In substituting for Al at the (211) twin boundary in θ-CuAl2, substituting on the most open Al site, one solute atom per 0.74 nm² | DFT-r2SCAN (remark: not checked against measurements) | segregation energy relative to a substitutional site in bulk CuAl2 (negative = favorable segregation): -0.20 eV
Al substituting for Cu at the coincidence interface of Al-terminated θ-CuAl2(001) with Ta-terminated WC-type TaN(0001), one antisite atom per 1.08 nm², matched at 3:15 surface cells, rotated by 15°, TaN strained by 0.1% and -3.7% | DFT-PBEsol (remark: not checked against measurements; an idealized interface, with no sites tried inside the TaN) | E_seg,min (from a substitutional site in bulk CuAl2, negative if bound): -0.52 eV
Al-terminated θ-CuAl2(001)/O-terminated α-quartz SiO2(0001) coincidence interface with Mo on the Cu site, solute at the most open of the Cu sites, 1.08 nm² of interface per solute, matching 3:5 surface unit cells, rotated 15°, SiO2 at 3.5% and -0.4% strain | DFT-r2SCAN (remark: not checked against measurements; an idealized interface, with no sites tried inside the SiO2; the partner has distorted) | segregation energy relative to a substitutional site in bulk CuAl2 (negative = favorable segregation): -0.81 eV
Co substituting for Al at the coincidence interface of Al-terminated θ-CuAl2(001) with Ti(0001), one solute atom per 1.08 nm², matched at 3:15 surface cells, rotated by 15°, Ti strained by 0.1% and -3.6% | DFT-r2SCAN (remark: not checked against measurements; an idealized interface, with no sites tried inside the Ti; the partner has distorted; may depend strongly on the coverage; the host has moments that may be an artifact; the interface was relaxed in a higher electronic state) | E_seg,min (from a substitutional site in bulk CuAl2, negative if bound): -1.02 eV